Calculated properties

| compound | case | theory | remark | quadrupole coupling C_Q of ¹⁷O [MHz] |
|---|---|---|---|---|
| a-InGaZnO4 obtained at a quenching rate of 270 K ps⁻¹ | O atom (bonded to 1 In, 1 Ga and 1 Zn at 1.87 to 2.14 Å), melt-quench model no. 8, without defects | LAK on r²SCAN geometries | such values missed their lab check; a learned potential made the glass | 4.80 |